Calculations on F substituting for O (4-fold site) in RbScSe2O6 [P63mc] (1 in 24) with hybrid DFT (HSE06) (remark: doubtful) yield a largest single-site spin moment (m_max) of 0.200 μ_B.
With DFT (r2SCAN), we obtain for Pb substituting for Bi in Bi2O2S [C2/c] (1 in 16) a largest single-site spin moment (m_max) of 0.179 μ_B.
Calculations on Ge_O (next to 1 Mg and 2 Mo) in wolframite-type MgMoO4 (sublattice concentration 1/16) with DFT (r2SCAN) (remark: doubtful: two programs disagree under PBEsol) yield a largest single-site spin moment (m_max) of 0.482 μ_B.
With vdW-DF-cx, we obtain for a (010) slab of CaMnF6 [No. 12] (slab thickness = 8.6 Å) a largest single-site spin moment (m_max) of 2.575 μ_B.